According to r²SCAN, tetragonal SrNiIrSi2 in I-4m2, No. 119 has a Fermi-level DOS projected onto Sr 4d orbitals (per eV per Sr atom) of 0.38, a Fermi-level DOS projected onto Ni 3d orbitals (per eV per Ni atom) of 0.60, a Fermi-level DOS projected onto Ir 5d orbitals (per eV per Ir atom) of 0.49 and a Fermi-level DOS projected onto Si 3p orbitals (per eV per Si atom) of 0.31.
At the r²SCAN level, rhombohedral LaTiP2 in R-3m, No. 166 shows a Fermi-level DOS projected onto La 5d orbitals (per eV per La atom) of 0.39, a Fermi-level DOS projected onto La 4f orbitals (per eV per La atom) of 0.12, a Fermi-level DOS projected onto Ti 3d orbitals (per eV per Ti atom) of 1.37 and a Fermi-level DOS projected onto P 3p orbitals (per eV per P atom) of 0.11.
According to r²SCAN, orthorhombic TiV12Al3 in Pmmm, No. 47 has a Fermi-level DOS projected onto Ti 3d orbitals (per eV per Ti atom) of 0.66, a Fermi-level DOS projected onto V 3d orbitals (per eV per V atom) of 1.06 and a Fermi-level DOS projected onto Al 3p orbitals (per eV per Al atom) of 0.17.
According to r²SCAN, Ca2Pd9Ga3 in C2/c has a Fermi-level DOS projected onto Ca 3d orbitals (per eV per Ca atom) of 0.21, a Fermi-level DOS projected onto Pd 4d orbitals (per eV per Pd atom) of 0.25, a Fermi-level DOS projected onto Ga 4s orbitals (per eV per Ga atom) of 0.075 and a Fermi-level DOS projected onto Ga 4p orbitals (per eV per Ga atom) of 0.46.
According to r²SCAN, PtAu2Zn2 in Cmmm has a Fermi-level DOS projected onto Pt 5d orbitals (per eV per Pt atom) of 0.14, a Fermi-level DOS projected onto Au 5d orbitals (per eV per Au atom) of 0.051 and a Fermi-level DOS projected onto Zn 3d orbitals (per eV per Zn atom) of 0.006.
At the r²SCAN level, tetragonal Ba2Pt4InGe3 in P-4m2, No. 115 shows a Fermi-level DOS projected onto Ba 5d orbitals (per eV per Ba atom) of 0.57, a Fermi-level DOS projected onto Pt 5d orbitals (per eV per Pt atom) of 0.35, a Fermi-level DOS projected onto In 5s orbitals (per eV per In atom) of 0.049, a Fermi-level DOS projected onto In 5p orbitals (per eV per In atom) of 0.68, a Fermi-level DOS projected onto Ge 4s orbitals (per eV per Ge atom) of 0.064 and a Fermi-level DOS projected onto Ge 4p orbitals (per eV per Ge atom) of 0.61.
According to r²SCAN, tetragonal Ca2YAu2 in P4/mbm, No. 127 has a Fermi-level DOS projected onto Ca 3d orbitals (per eV per Ca atom) of 0.35, a Fermi-level DOS projected onto Y 4d orbitals (per eV per Y atom) of 1.08 and a Fermi-level DOS projected onto Au 5d orbitals (per eV per Au atom) of 0.044.
According to r²SCAN, orthorhombic W2PdPt3 in Pmm2, No. 25 has a Fermi-level DOS projected onto W 5d orbitals (per eV per W atom) of 0.85, a Fermi-level DOS projected onto Pd 4d orbitals (per eV per Pd atom) of 0.27 and a Fermi-level DOS projected onto Pt 5d orbitals (per eV per Pt atom) of 0.31.
According to r2SCAN+rVV10, monoclinic La6IrP2S3 in C2/m, No. 12 has a Fermi-level DOS projected onto La 5d orbitals (per eV per La atom) of 0.69, a Fermi-level DOS projected onto La 4f orbitals (per eV per La atom) of 0.073, a Fermi-level DOS projected onto Ir 5d orbitals (per eV per Ir atom) of 0.18, a Fermi-level DOS projected onto P 3p orbitals (per eV per P atom) of 0.073 and a Fermi-level DOS projected onto S 3p orbitals (per eV per S atom) of 0.045.
According to r²SCAN, tetragonal MoPd4Pt5 in P4/mmm, No. 123 has a Fermi-level DOS projected onto Mo 4d orbitals (per eV per Mo atom) of 1.07, a Fermi-level DOS projected onto Pd 4d orbitals (per eV per Pd atom) of 1.33 and a Fermi-level DOS projected onto Pt 5d orbitals (per eV per Pt atom) of 1.25.
According to r²SCAN, tetragonal NbV2Al in P4/mmm, No. 123 has a Fermi-level DOS projected onto Nb 4d orbitals (per eV per Nb atom) of 0.36, a Fermi-level DOS projected onto V 3d orbitals (per eV per V atom) of 0.21 and a Fermi-level DOS projected onto Al 3p orbitals (per eV per Al atom) of 0.020.
At the r²SCAN level, SrAg2In2 in Pnma shows a Fermi-level DOS projected onto Sr 4d orbitals (per eV per Sr atom) of 0.56, a Fermi-level DOS projected onto Ag 4d orbitals (per eV per Ag atom) of 0.063, a Fermi-level DOS projected onto In 5s orbitals (per eV per In atom) of 0.054 and a Fermi-level DOS projected onto In 5p orbitals (per eV per In atom) of 0.71.
According to r²SCAN, monoclinic Sc4SiSb in P2_1/m, No. 11 has a Fermi-level DOS projected onto Sc 3d orbitals (per eV per Sc atom) of 0.87, a Fermi-level DOS projected onto Si 3p orbitals (per eV per Si atom) of 0.079, a Fermi-level DOS projected onto Sb 5s orbitals (per eV per Sb atom) of 0.009 and a Fermi-level DOS projected onto Sb 5p orbitals (per eV per Sb atom) of 0.075.
At the r²SCAN level, monoclinic BaRhIn in P2_1/c, No. 14 shows a Fermi-level DOS projected onto Ba 5d orbitals (per eV per Ba atom) of 0.33, a Fermi-level DOS projected onto Rh 4d orbitals (per eV per Rh atom) of 0.44, a Fermi-level DOS projected onto In 5s orbitals (per eV per In atom) of 0.037 and a Fermi-level DOS projected onto In 5p orbitals (per eV per In atom) of 0.56.
According to r²SCAN, rhombohedral Co3NiAlGe3 in R3, No. 146 has a Fermi-level DOS projected onto Co 3d orbitals (per eV per Co atom) of 0.30, a Fermi-level DOS projected onto Ni 3d orbitals (per eV per Ni atom) of 0.14, a Fermi-level DOS projected onto Al 3p orbitals (per eV per Al atom) of 0.035, a Fermi-level DOS projected onto Ge 4s orbitals (per eV per Ge atom) of 0.007 and a Fermi-level DOS projected onto Ge 4p orbitals (per eV per Ge atom) of 0.046.
At the r²SCAN level, tetragonal La2AuO4 in I4/mmm, No. 139 shows a Fermi-level DOS projected onto La 5d orbitals (per eV per La atom) of 0.002, a Fermi-level DOS projected onto La 4f orbitals (per eV per La atom) of 0.001, a Fermi-level DOS projected onto Au 5d orbitals (per eV per Au atom) of 0.19 and a Fermi-level DOS projected onto O 2p orbitals (per eV per O atom) of 0.038.
According to r²SCAN, monoclinic Zr2CoGa2 in C2/m, No. 12 has a Fermi-level DOS projected onto Zr 4d orbitals (per eV per Zr atom) of 0.82, a Fermi-level DOS projected onto Co 3d orbitals (per eV per Co atom) of 0.74, a Fermi-level DOS projected onto Ga 4s orbitals (per eV per Ga atom) of 0.019 and a Fermi-level DOS projected onto Ga 4p orbitals (per eV per Ga atom) of 0.22.
According to r²SCAN, tetragonal LaGa6 in P4/nbm, No. 125 has a Fermi-level DOS projected onto La 5d orbitals (per eV per La atom) of 0.31, a Fermi-level DOS projected onto La 4f orbitals (per eV per La atom) of 0.071, a Fermi-level DOS projected onto Ga 4s orbitals (per eV per Ga atom) of 0.031 and a Fermi-level DOS projected onto Ga 4p orbitals (per eV per Ga atom) of 0.097.
According to r²SCAN, Ba2Zn3InAl4 in P-4m2 has a Fermi-level DOS projected onto Ba 5d orbitals (per eV per Ba atom) of 0.54, a Fermi-level DOS projected onto Zn 3d orbitals (per eV per Zn atom) of 0.012, a Fermi-level DOS projected onto In 5s orbitals (per eV per In atom) of 0.031, a Fermi-level DOS projected onto In 5p orbitals (per eV per In atom) of 0.24 and a Fermi-level DOS projected onto Al 3p orbitals (per eV per Al atom) of 0.44.
According to r2SCAN+rVV10, Ba2RhPtN in P4/mmm has a Fermi-level DOS projected onto Ba 5d orbitals (per eV per Ba atom) of 0.051, a Fermi-level DOS projected onto Rh 4d orbitals (per eV per Rh atom) of 0.11, a Fermi-level DOS projected onto Pt 5d orbitals (per eV per Pt atom) of 0.038 and a Fermi-level DOS projected onto N 2p orbitals (per eV per N atom) of 0.064.
According to r²SCAN, tetragonal SrMg2ZnGa in I4mm, No. 107 has a Fermi-level DOS projected onto Sr 4d orbitals (per eV per Sr atom) of 0.94, a Fermi-level DOS projected onto Zn 3d orbitals (per eV per Zn atom) of 0.009, a Fermi-level DOS projected onto Ga 4s orbitals (per eV per Ga atom) of 0.035 and a Fermi-level DOS projected onto Ga 4p orbitals (per eV per Ga atom) of 1.15.
At the r2SCAN+rVV10 level, orthorhombic Ba4As in Fdd2, No. 43 shows a Fermi-level DOS projected onto Ba 5d orbitals (per eV per Ba atom) of 0.13, a Fermi-level DOS projected onto As 4s orbitals (per eV per As atom) of 0.005 and a Fermi-level DOS projected onto As 4p orbitals (per eV per As atom) of 0.025.
According to r²SCAN, monoclinic YScAu6 in C2/m, No. 12 has a Fermi-level DOS projected onto Y 4d orbitals (per eV per Y atom) of 0.75, a Fermi-level DOS projected onto Sc 3d orbitals (per eV per Sc atom) of 0.84 and a Fermi-level DOS projected onto Au 5d orbitals (per eV per Au atom) of 0.072.
According to r²SCAN, tetragonal YCo4Si6 in I-42m, No. 121 has a Fermi-level DOS projected onto Y 4d orbitals (per eV per Y atom) of 0.29, a Fermi-level DOS projected onto Co 3d orbitals (per eV per Co atom) of 0.68 and a Fermi-level DOS projected onto Si 3p orbitals (per eV per Si atom) of 0.24.
At the r²SCAN level, CaMg5Au2 in Immm shows a Fermi-level DOS projected onto Ca 3d orbitals (per eV per Ca atom) of 0.58 and a Fermi-level DOS projected onto Au 5d orbitals (per eV per Au atom) of 0.040.
According to r²SCAN, hexagonal Ti3NiIr2Al3 in P-62m, No. 189 has a Fermi-level DOS projected onto Ti 3d orbitals (per eV per Ti atom) of 0.27, a Fermi-level DOS projected onto Ni 3d orbitals (per eV per Ni atom) of 0.22, a Fermi-level DOS projected onto Ir 5d orbitals (per eV per Ir atom) of 0.067 and a Fermi-level DOS projected onto Al 3p orbitals (per eV per Al atom) of 0.11.
According to r²SCAN, orthorhombic ZrCo5B2 in Immm, No. 71 has a Fermi-level DOS projected onto Zr 4d orbitals (per eV per Zr atom) of 0.48, a Fermi-level DOS projected onto Co 3d orbitals (per eV per Co atom) of 0.73 and a Fermi-level DOS projected onto B 2p orbitals (per eV per B atom) of 0.15.
According to r²SCAN, orthorhombic Rh2HfGe in Cmcm, No. 63 has a Fermi-level DOS projected onto Rh 4d orbitals (per eV per Rh atom) of 0.52, a Fermi-level DOS projected onto Hf 5d orbitals (per eV per Hf atom) of 0.41, a Fermi-level DOS projected onto Ge 4s orbitals (per eV per Ge atom) of 0.053 and a Fermi-level DOS projected onto Ge 4p orbitals (per eV per Ge atom) of 0.24.
According to r²SCAN, HfCuGaGe in P4/nmm has a Fermi-level DOS projected onto Hf 5d orbitals (per eV per Hf atom) of 0.84, a Fermi-level DOS projected onto Cu 3d orbitals (per eV per Cu atom) of 0.13, a Fermi-level DOS projected onto Ga 4s orbitals (per eV per Ga atom) of 0.032, a Fermi-level DOS projected onto Ga 4p orbitals (per eV per Ga atom) of 0.34, a Fermi-level DOS projected onto Ge 4s orbitals (per eV per Ge atom) of 0.031 and a Fermi-level DOS projected onto Ge 4p orbitals (per eV per Ge atom) of 0.17.
At the r2SCAN+rVV10 level, orthorhombic Ba2CuAsP in Cmc2_1, No. 36 shows a Fermi-level DOS projected onto Ba 5d orbitals (per eV per Ba atom) of 0.23, a Fermi-level DOS projected onto Cu 3d orbitals (per eV per Cu atom) of 0.38, a Fermi-level DOS projected onto As 4s orbitals (per eV per As atom) of 0.018, a Fermi-level DOS projected onto As 4p orbitals (per eV per As atom) of 0.90 and a Fermi-level DOS projected onto P 3p orbitals (per eV per P atom) of 0.66.
According to r²SCAN, trigonal Ba3Sc2ZrO9 in P-3m1, No. 164 has a Fermi-level DOS projected onto Ba 5d orbitals (per eV per Ba atom) of 0.046, a Fermi-level DOS projected onto Sc 3d orbitals (per eV per Sc atom) of 0.031, a Fermi-level DOS projected onto Zr 4d orbitals (per eV per Zr atom) of 0.026 and a Fermi-level DOS projected onto O 2p orbitals (per eV per O atom) of 0.75.
At the r²SCAN level, orthorhombic Cu2Au7Al2 in Immm, No. 71 shows a Fermi-level DOS projected onto Cu 3d orbitals (per eV per Cu atom) of 0.093, a Fermi-level DOS projected onto Au 5d orbitals (per eV per Au atom) of 0.074 and a Fermi-level DOS projected onto Al 3p orbitals (per eV per Al atom) of 0.40.